bare Ir(111), surface Ir atom (bonded to H and 9 Ir, and to Si of the adsorbate; 0.1 Å above the adsorbate-free surface's top heavy atom; one of 3 alike) beside reacted SiH3(NiPr2) (split into C6H14NSi (on Ir) and 3 × H (on Ir)), coverage 0.98 per nm² by RPBE ΔSCF on r2SCAN+rVV10 geometries (remark: its lab check passed, but had no case like this; other products may be lower) => Ir 4f7/2 binding energy (referenced to the Fermi level, calibrated to one measured line) 60.50 eV, iridium 4f7/2 core-electron binding energy shift (ΔCEBE) from the same level in the substrate -0.31 eV